r2SCAN gives KNaSbNbO$_6$ in F$\bar{4}$3m, no. 216 (remark: doubtful: it includes the strain energy of another functional's geometry) an energy of mixing from K2SbNbO6 and Na2SbNbO6 in the Fm-3m structure of 2.801 meV/atom.